{"formula": "Si₃₆O₇₅H₆ model of amorphous SiO₂ with a 1:6 OH-to-Si ratio", "case": "reaction Si-O + H2S → Si-SH + H-O of one molecule with one Si-O bond, a single typical 1.59 Å bond between the attacked Si (bound to 4 O) and the leaving O (bound to 2 Si, bond angle 172°)", "xc": "PBE0-D3(BJ) on r²SCAN+rVV10 geometries", "remark": "the glass is a bond-switching model", "calculated gap of the cell at Γ (before the molecule comes) [eV]": 8.26, "calculated gap of the cell at Γ (with the molecule beside it, before it reacts) [eV]": 6.05}
{"formula": "vitreous GeSe₂", "case": "reaction Se-Se + H2 → Se-H + H-Se of one molecule with one Se-Se bond, at one 2.31 Å bond picked for a low transition state and for a low product, with the attacked Se bonded to 1 Se and 1 Ge, and the leaving Se to 1 Se and 1 Ge at an angle of 100° to the bond", "xc": "r²SCAN+rVV10", "remark": "a learned potential made the glass", "calculated gap of the cell at Γ (before the molecule comes) [eV]": 1.04, "calculated gap of the cell at Γ (with the molecule beside it, before it reacts) [eV]": 1.03, "calculated gap of the cell at Γ (in the product) [eV]": 1.05}
{"formula": "vitreous TeO₂", "case": "reaction Te-O + HF → Te-F + H-O of one molecule with one Te-O bond, attack on the Te of an TeO4 unit at one 2.22 Å bond chosen for a low saddle point, leaving O shared by 2 Te with a bridging angle of 132°", "xc": "PBE0-D3(BJ) on r²SCAN+rVV10 geometries", "remark": "a learned potential made the glass", "calculated gap of the cell at Γ (before the molecule comes) [eV]": 4.59}
{"formula": "vitreous Y₂Si₂O₇", "case": "reaction Si-O + HF → Si-F + H-O of one molecule with one Si-O bond, a single typical 1.64 Å bond between the attacked Si (bound to 4 O) and the leaving O (bound to 2 Si, bond angle 134°)", "xc": "PBE0-D3(BJ) on r²SCAN+rVV10 geometries", "remark": "a learned potential made the glass", "calculated gap of the cell at Γ (before the molecule comes) [eV]": 6.87, "calculated gap of the cell at Γ (with the molecule beside it, before it reacts) [eV]": 6.88, "calculated gap of the cell at Γ (in the product) [eV]": 6.82}